{"compound": "LaIr4In6", "space_group": "I-42m", "system": "(100) facet", "method": "DFT-r2SCAN", "surface energy [J/m2]": 1.2}
{"compound": "Y4NS3", "space_group": "I4/mmm", "method": "DFT-r2SCAN", "share of the equilibrium shape on {001} [%]": 30.1}
{"compound": "MnFeGa", "space_group": "Pnma", "system": "(113) facet", "method": "DFT-r2SCAN", "surface energy [J/m2]": 1.8}
{"compound": "Ta6V3Ni3C2", "space_group": "Imm2", "system": "(101) facet", "method": "DFT-r2SCAN", "remark": "on the Ta side of (101), next to Ta and V", "energy of NH3's fragments side by side in r2SCAN [eV]": -2.89}